{"formula": "IrSbTe", "sg": "P2_13, #198", "case": "temperature: 300, grain: 50", "xc": "HSE", "HSE06 κph(300 K) along the crystallographic c axis from the Peierls–Boltzmann equation [W/m·K]": 22.46, "bulk-normalised phonon thermal conductivity κph/κph,bulk at grain size d = 50 nm and T = 300 K (HSE06) [%]": 34}
{"formula": "V3Bi5O15", "sg": "P1, #1", "case": "temperature: 300", "xc": "HSE", "HSE06 κph(300 K) along the crystallographic c axis from the Peierls–Boltzmann equation [W/m·K]": 0.74}